Computed values

Task: estimate the optB88-vdW//r²SCAN+rVV10 result for the reaction RuO4 → RuO3* + O* on W(110), with half a layer of O in threefold hollows (2×1) (1.13 nm² cell) (remark: r2SCAN+rVV10 missed its lab check on barriers; a bond of the adsorbed molecule is much longer than in the gas; a higher saddle may lie on the way; a lower path may exist; includes a rearrangement of the surface; other bonds change too).
Answer: activation barrier (from the adsorbed state) 0.27 eV

Q: What does r²SCAN+rVV10 give for the reaction Mo(CO)6 → MoC6O6* (in which its C bonds to the surface's N) on clean TiN (100) facet (supercell area of 1.16 nm²) (remark: this method missed its lab check on barriers)?
A: The activation barrier (from the adsorbed state) is 0.76 eV and the transition-state energy (relative to the separated reactants) is -0.90 eV.